Computed values

Formula, Space group, Method, Calculated least direct gap by G0W0 with spin-orbit coupling [eV], Calculated excess of the least direct gap over the band gap by G0W0 with spin-orbit coupling [eV]
Al5O6(AsO4), P2/m, G0W0 from r2SCAN (with r2SCAN's spin-orbit coupling added), 6.96, 0.00